r2SCAN shifted to the HSE06 gap run on monoclinic La2 O7 Sr1 W1 (#14) finished: onset of direct absorption at 1 per μm = 4.60 eV, calculated onset above band gap = 0.09 eV, onset of direct absorption at 10 per μm = 4.86 eV, direct absorption at 589 nm = 0.00 per μm, efficiency of an ideal solar cell 0.5 μm thick by direct absorption = 0.0 %